DFT results

formula; space group; theory; remark; result
Co3Al2Si; P4/mmm, no. 123; HSE12; -; "electronic density of states near the Fermi level (within about 0.2 eV) 0.247 states/eV per atom; spin polarization near the Fermi level -7.81 %; maximum site-projected spin moment 1.121 Bohr magnetons"
C2BiO3; C2/m, no. 12; MACE-MPA-0+D3(BJ) (machine-learned potential); -; lowest zone-centre optic mode frequency (negative when imaginary) 49.53 cm^-1
Ti3Ni3GeSi2; P-62m; HSE06; -; calculated band gap 0.0 eV
CrPdNi4; F-43m, no. 216; PBEsol; not the ground state; bulk modulus 188 GPa